Computed values

monoclinic HfO₂ in P2₁/c, Fᵢ-Nb_{Hf} complex, charge -1, spin 1/2, about C1 symmetry, nucleus: Hf with 7 O at 2.05 to 2.26 Å, 3.42 Å from the atom with the most spin / hybrid DFT (HSE06) (remark: hardly checked against measurements for such a metal; the isotropic part lacks core polarization) / isotropic hyperfine coupling constant of ¹⁷⁷Hf: 8.71 MHz / dipolar ¹⁷⁷Hf hyperfine coupling constant T (A∥ = a_iso + 2T): 0.62 MHz